* trigonal Ga$_{4}$Te$_{3}$Se in P3m1: PBE+D3(BJ) lattice constant a 4.007 Å, lattice constant c 16.46 Å, density 5.375 g/cm³, mean distance to the nearest neighbour 2.540 Å, shortest distance from Te to its first shell of neighbours 2.658 Å, longest distance from Te to its first shell of neighbours 2.662 Å